First-principles data

We ran MACE-MPA-0 (machine-learned potential) on CaAgZn2 (space group Fm-3m) and found that its lowest q = 0 optical phonon frequency ν_opt (minus sign if imaginary) is 79.93 1/cm.
We ran PET-OMat-S (machine-learned potential) on Mg3ZnO4 (space group C2/m) and found that its lowest q = 0 optical phonon frequency ν_opt (minus sign if imaginary) is 144.7 1/cm.
We ran PET-OMAD-S (machine-learned potential) on In3Ga3AsSb5 (space group Cm) and found that its lowest q = 0 optical phonon frequency ν_opt (minus sign if imaginary) is 33.20 1/cm.
We ran MACE-MPA-0 (machine-learned potential) on CrNbN2 (space group P-6m2) (remark: not the ground state) and found that its lowest q = 0 optical phonon frequency ν_opt (minus sign if imaginary) is 62.64 1/cm.
When WZ indium phosphide (+2% (0001) biaxial strain, out-of-plane dimension fixed) is calculated with PET-OMAD-S+D3(BJ) (machine-learned potential), the lowest q = 0 optical phonon frequency ν_opt (minus sign if imaginary) is 54.87 1/cm.
We ran LDA on α-bismuth selenide and found that its lowest q = 0 optical phonon frequency ν_opt (minus sign if imaginary) is 46.09 1/cm.
We ran PBEsol on CaO2 (space group I4/mmm) and found that its lowest q = 0 optical phonon frequency ν_opt (minus sign if imaginary) is -100.3 1/cm, its average electronic part of the relative permittivity is 3.496 and its mean long-wavelength refractive index is 1.870. In the lab, CaO2 (I4/mmm) shows a refractive index of 1.895 (tetragonal, at 589 nm).
When wurtzite gallium antimonide is calculated with PBEsol, the lowest q = 0 optical phonon frequency ν_opt (minus sign if imaginary) is 33.99 1/cm.
When a sheet of Pt3Te2 (-2% biaxial strain in its plane) is calculated with PBE, the lowest q = 0 optical phonon frequency ν_opt (minus sign if imaginary) is 36.79 1/cm.
We ran PET-OMAD-S (machine-learned potential) on fluorite calcium fluoride and found that its lowest q = 0 optical phonon frequency ν_opt (minus sign if imaginary) is 250.2 1/cm.
When HfZrC2 (space group R-3m) is calculated with PBEsol, the lowest q = 0 optical phonon frequency ν_opt (minus sign if imaginary) is 165.4 1/cm.
We ran SevenNet-l3i5 (machine-learned potential) on Ca2ScNbO6 (space group P4/mmm) and found that its lowest q = 0 optical phonon frequency ν_opt (minus sign if imaginary) is -198.8 1/cm.